DFT results

At the r²SCAN level, B1 Cu10 N1 Ni5 (space group P3m1, No. 156) (remark: the magnetic order is undecided) shows a largest atom-resolved magnetic moment of 0.80 μ_B, a saturation magnetization of 0.20 T, a magnitude of the spin polarization at the Fermi level of 42 % and a magnetic energy difference ΔE = E_other − E_FM (lowest-energy other order) of 1 meV per magnetic atom.

According to r²SCAN, Co2Ni3Be4Si2 (space group Immm) has a largest atom-resolved magnetic moment of 0.56 μ_B, a saturation magnetization of 0.00 T, a magnitude of the spin polarization at the Fermi level of 0.00 % and a magnetic energy difference ΔE = E_other − E_FM (lowest-energy other order) of -6 meV per magnetic atom.

At the r²SCAN level, O13 Ru3 Sr3 (space group P-1, No. 2) (remark: the magnetic order is undecided) shows a largest atom-resolved magnetic moment of 0.72 μ_B, a saturation magnetization of 0.00 T, a magnitude of the spin polarization at the Fermi level of 0.00 % and a magnetic energy difference ΔE = E_other − E_FM (lowest-energy other order) of -4 meV per magnetic atom.

According to r²SCAN, C1 Pa1 Si2 V2 (space group I4/mmm, No. 139) has a largest atom-resolved magnetic moment of 1.15 μ_B, a saturation magnetization of 0.00 T, a magnitude of the spin polarization at the Fermi level of 0.00 % and a magnetic energy difference ΔE = E_other − E_FM (lowest-energy other order) of -93 meV per magnetic atom.